Formula, System, Method, Remark, Thermodynamic threshold energy at 0 K [eV]
"reaction TiF4(OH2)(g) + e⁻ → TiF3(OH2)⁻(g, weakly bound fragment complex) + F(g)", -, ωB97M-V//ωB97X-D3(BJ), not checked against measurements; a ground state's spin is unsure, 4.59
electron ionization of gaseous ZrCl2(OH) with neutral loss of ZrCl2 to leave OH⁺ and 2 free electrons, -, CCSD(T)//ωB97X-D3(BJ), not checked against measurements, 18.70
gas-phase dissociative ionization e⁻ + Ta(NtBu)H3 → TaH3⁺ + NtBu + 2 e⁻, -, r2SCAN-D4//ωB97X-D3(BJ), not checked against measurements, 14.31
gas-phase ion-pair formation e⁻ + MoCp(OH) → MoCp⁺ + OH⁻ + e⁻, -, ωB97M-V//ωB97X-D3(BJ), not checked against measurements, 9.38
dissociative electron attachment to gas-phase SI yielding I⁻ and S, -, B2GP-PLYP-D3(BJ)//ωB97X-D3(BJ), not checked against measurements, -0.81
gas-phase dissociative electron attachment e⁻ + SeMe(NHMe) → Se(NHMe)⁻ + CH3, -, B2GP-PLYP-D3(BJ)//ωB97X-D3(BJ), not checked against measurements, 0.88
electron-attachment-induced cleavage of vapor-phase GeH2(CF3) into neutral GeH(CF3) and the atomic hydrogen anion, -, B2GP-PLYP-D3(BJ)//ωB97X-D3(BJ), not checked against measurements, 1.76
the gas-phase dissociative ionization e⁻ + WCl5(NH2) → WCl5⁺ + NH2 + 2 e⁻, -, B2GP-PLYP-D3(BJ)//ωB97X-D3(BJ), not checked against measurements, 10.87
electron-attachment-induced cleavage of vapor-phase HNiPr2 into neutral (CH3)2CHNHC(CH3)2 and the atomic hydrogen anion, parent molecule: diisopropylamine, PBE0-D3(BJ)//ωB97X-D3(BJ), not checked against measurements, 2.99
electron-impact ion-pair formation from gas-phase SiH2Br giving SiH2⁺ and Br⁻, -, ωB97M-V//ωB97X-D3(BJ), not checked against measurements, 8.66
gas-phase ion-pair formation e⁻ + AlMe(OtBu) → Al(OtBu)⁺ + CH3⁻ + e⁻, -, B2GP-PLYP-D3(BJ)//ωB97X-D3(BJ), not checked against measurements, 9.77
reaction RuH2(PF3)2(g) + e⁻ → RuH2(PF3)(g) + PF3⁻(g), -, r2SCAN-D4//ωB97X-D3(BJ), not checked against measurements, 1.93
gas-phase dissociative electron attachment e⁻ + SnH(NMe2) → Sn(NMe2)⁻ + H, -, PBE0-D3(BJ)//ωB97X-D3(BJ), not checked against measurements, 1.91
gas-phase dissociative ionization e⁻ + SiBr(NMe2)2 → SiBr(NMe2) + NMe2⁺ + 2 e⁻, -, PBE0-D3(BJ)//ωB97X-D3(BJ), "not checked against measurements; a ground state's spin is unsure; the ion is taken intact, though it has a lower isomer", 10.68
gas-phase dissociative electron attachment e⁻ + BCl2(NHMe) → BCl2 + NHMe⁻, -, r2SCAN-D4//ωB97X-D3(BJ), not checked against measurements, 4.98
gas-phase dissociative electron attachment e⁻ + Y(EtCp) → Y + EtCp⁻, -, ωB97M-V//ωB97X-D3(BJ), not checked against measurements; a ground state's spin is unsure; an atom's spin-orbit lowering may be too small, 2.33
the gas-phase dissociative ionization e⁻ + Zr(OH)2 → Zr(OH)⁺ + OH + 2 e⁻, -, CCSD(T)//ωB97X-D3(BJ), not checked against measurements; a ground state's spin is unsure, 11.67
gas-phase I⁺ formation via e⁻ + NI → N + I⁺ + 2e⁻, -, B2GP-PLYP-D3(BJ)//ωB97X-D3(BJ), not checked against measurements, 11.78
the gas-phase ion-pair formation e⁻ + TeMeCl → TeMe⁺ + Cl⁻ + e⁻, -, B2GP-PLYP-D3(BJ)//ωB97X-D3(BJ), not checked against measurements, 7.34
the gas-phase dissociative electron attachment e⁻ + PH2Me → PHMe + H⁻, -, B2GP-PLYP-D3(BJ)//ωB97X-D3(BJ), not checked against measurements, 2.82
gas-phase dissociative ionization e⁻ + PCl2(OtBu) → PCl2 + OtBu⁺ (rearranged) + 2 e⁻, -, ωB97M-V//ωB97X-D3(BJ), not checked against measurements, 9.55
gas-phase dissociative ionization e⁻ + MoCl4(NMe2) → MoCl4⁺ + NMe2 + 2 e⁻, -, ωB97M-V//ωB97X-D3(BJ), not checked against measurements, 10.61
gas-phase dissociative electron attachment e⁻ + SiI(OMe)2 → SiI(OMe) + OCH3⁻, -, CCSD(T)//ωB97X-D3(BJ), not checked against measurements, 1.42
gas-phase dissociative ionization e⁻ + PMe2(OSiMe3) → PMe(OSiMe3)⁺ + CH3 + 2 e⁻, -, B2GP-PLYP-D3(BJ)//ωB97X-D3(BJ), not checked against measurements, 9.78